DFT results

- Pb2CaAs2 (space group R-3m): rev-vdW-DF2 volume 28.8 Å³ per atom